Simulation summary

reaction Ru(CH2CHCHCH2)(PhEt)* + O* → Ru(PhEt)* + CH2CHCHCH2O* on Ru(10-15) precovered with 5.9 O per nm², 1.69 nm² cell, PhEt: ethylbenzene by rev-vdW-DF2 (remark: this method missed its lab check on clean surfaces' barriers; the layer rearranges into a higher form than its reference, and a lower one may exist; the search may have missed a lower arrangement of the layer; only an estimate, as no saddle converged; the clean surface's cell may differ in width; the clean surface's value is doubtful) → energy of the transition state less that on the clean surface, both relative to the gas 1.81 eV